We ran HSE06 on Ca<sub>3</sub>Si<sub>5</sub> (P-62m) and found that its calculated bandgap is 0.00 eV.

We ran LDA on MgCdSSe (P3m1) (+3% biaxial strain in the (0001) plane) and found that its strain energy is 12.22 meV/atom and its mean in-plane normal stress in the tension-positive convention is 2.444 GPa.

When InSbSSe2 (P3m1) (+3% shear strain between [11-20] and [1-100]) is calculated with r2SCAN+D3(BJ), the mean NN distance is 2.691 Å, the shortest bond length from In to its first coordination sphere is 2.642 Å and the longest In bond length in the first coordination shell is 2.961 Å.

When Ni2FeMgC (P4/mmm) (uniaxial [100] strain of -1.5%, laterally clamped) is calculated with MACE-MPA-0 (machine-learned potential), the softest optical mode frequency at q = 0 (negative if unstable) is 101.8 cm⁻¹.

We ran MS2 on GaNbO4 (I-4m2) (on the lattice of AlNbO4) and found that its calculated smallest valence-to-conduction band gap at the same k-point is 2.563 eV.

We ran TPSS on GeCSi<sub>6</sub> (Pm) and found that its calculated bandgap is 0.00 eV.

We ran PBEsol on GeSi<sub>7</sub>C<sub>2</sub> (R3m) (at 4 GPa) and found that its calculated bandgap is 0.00 eV.

We ran WC on Au<sub>3</sub>VSe<sub>4</sub> (P-43m) (+1.5% biaxial strain in the (110) plane) and found that its strain energy is 1.910 meV/atom and its mean in-plane normal stress in the tension-positive convention is 0.797 GPa.